RhTeCl in C2/m, No. 12; r²SCAN+rVV10; electrons per atom (filled shells, Rh 4d): 8.2; band centre from the valence band top (filled shells, Rh 4d): -2.20 eV; electrons per atom (filled shells, Te 5s): 1.8; band centre from the valence band top (filled shells, Te 5s): -11.46 eV; electrons per atom (filled shells, Te 5p): 3.8; band centre from the valence band top (filled shells, Te 5p): -3.24 eV
Zr2CuGe4 in Cmcm, No. 63; r²SCAN; electrons per atom (filled shells, Zr 4d): 3.2; band centre from the Fermi level (filled shells, Zr 4d): -2.45 eV; electrons per atom (filled shells, Cu 3d): 9.7; band centre from the Fermi level (filled shells, Cu 3d): -3.34 eV; electrons per atom (filled shells, Ge 4s): 1.4; band centre from the Fermi level (filled shells, Ge 4s): -8.80 eV
InClF2 in P42/mnm, No. 136; r²SCAN; electrons per atom (filled shells, In 5s): 0.6; band centre from the valence band top (filled shells, In 5s): -5.28 eV; electrons per atom (filled shells, In 5p): 0.6; band centre from the valence band top (filled shells, In 5p): -3.28 eV; electrons per atom (filled shells, Cl 3p): 5.3; band centre from the valence band top (filled shells, Cl 3p): -1.30 eV
layered antiperovskite Li7O2Br3 in I4/mmm; r²SCAN; electrons per atom (filled shells, O 2p): 5.5; band centre from the valence band top (filled shells, O 2p): -0.65 eV; electrons per atom (filled shells, Br 4p): 5.7; band centre from the valence band top (filled shells, Br 4p): -2.56 eV
Na9CeSi4S12 in C2, No. 5; r²SCAN; electrons per atom (filled shells, Ce 5d): 1.6; electrons per atom (filled shells, Ce 4f): 1.2; band centre from the valence band top (filled shells, Ce 4f): -0.22 eV; electrons per atom (filled shells, Si 3p): 2.3; electrons per atom (filled shells, S 3p): 4.9; band centre from the valence band top (filled shells, S 3p): -2.86 eV
Y8CoAu2 in C2/m, No. 12; r²SCAN; electrons per atom (filled shells, Y 4d): 2.1; band centre from the Fermi level (filled shells, Y 4d): -1.30 eV; electrons per atom (filled shells, Co 3d): 7.8; band centre from the Fermi level (filled shells, Co 3d): -1.91 eV; electrons per atom (filled shells, Au 5d): 9.5; band centre from the Fermi level (filled shells, Au 5d): -5.01 eV
Sr4SnI4 in C2/m, No. 12; r²SCAN+rVV10; electrons per atom (filled shells, Sn 5s): 1.7; band centre from the valence band top (filled shells, Sn 5s): -6.47 eV; electrons per atom (filled shells, Sn 5p): 4.6; band centre from the valence band top (filled shells, Sn 5p): -0.89 eV; electrons per atom (filled shells, I 5p): 5.7; band centre from the valence band top (filled shells, I 5p): -4.73 eV
Lu4Zr3O12 in P-1, No. 2; r²SCAN; electrons per atom (filled shells, O 2p): 4.9; band centre from the valence band top (filled shells, O 2p): -2.14 eV
Cu2Zn3 in Fdd2, No. 43; r²SCAN; electrons per atom (filled shells, Cu 3d): 9.8; band centre from the Fermi level (filled shells, Cu 3d): -3.71 eV; electrons per atom (filled shells, Zn 3d): 10; band centre from the Fermi level (filled shells, Zn 3d): -8.13 eV
C9H7BrCuN3O2 in P-1, No. 2; r²SCAN+rVV10; electrons per atom (filled shells, Cu 3d): 9.8; band centre from the valence band top (filled shells, Cu 3d): -1.12 eV; electrons per atom (filled shells, C 2p): 2.5; band centre from the valence band top (filled shells, C 2p): -6.53 eV; electrons per atom (filled shells, O 2p): 4.4; band centre from the valence band top (filled shells, O 2p): -5.70 eV
SrMg4Zn in Pmma, No. 51; r²SCAN; electrons per atom (filled shells, Zn 3d): 10; band centre from the Fermi level (filled shells, Zn 3d): -7.45 eV
Y3ThRu4 in R-3m; r²SCAN; electrons per atom (filled shells, Ru 4d): 7.4; band centre from the Fermi level (filled shells, Ru 4d): -1.76 eV
Sr5Ag3 in I4/mcm, No. 140; r²SCAN; electrons per atom (filled shells, Ag 4d): 9.9; band centre from the Fermi level (filled shells, Ag 4d): -4.90 eV
CaCm2H8 in Immm, No. 71; r²SCAN; electrons per atom (filled shells, Cm 6d): 2.2; band centre from the valence band top (filled shells, Cm 6d): -4.23 eV; electrons per atom (filled shells, Cm 5f): 7.1; band centre from the valence band top (filled shells, Cm 5f): -3.52 eV; electrons per atom (filled shells, H 1s): 1.2; band centre from the valence band top (filled shells, H 1s): -4.28 eV
Cs2TlCuF6 in I4/mmm, No. 139; r²SCAN+U; electrons per atom (filled shells, Cs 5p): 5.9; band centre from the valence band top (filled shells, Cs 5p): -6.98 eV; electrons per atom (filled shells, Tl 6s): 1.3; band centre from the valence band top (filled shells, Tl 6s): -3.95 eV; electrons per atom (filled shells, Tl 6p): 0.5; band centre from the valence band top (filled shells, Tl 6p): -5.31 eV
NpNi4Hg in F-43m, No. 216; r²SCAN; electrons per atom (filled shells, Np 6d): 3.4; band centre from the Fermi level (filled shells, Np 6d): -3.28 eV; electrons per atom (filled shells, Np 5f): 4.0; band centre from the Fermi level (filled shells, Np 5f): -1.33 eV; electrons per atom (filled shells, Ni 3d): 8.9; band centre from the Fermi level (filled shells, Ni 3d): -1.88 eV